Computed values

## monoclinic AgKO₂ [C2/c]
r2SCAN+D4 results
static permittivity: 6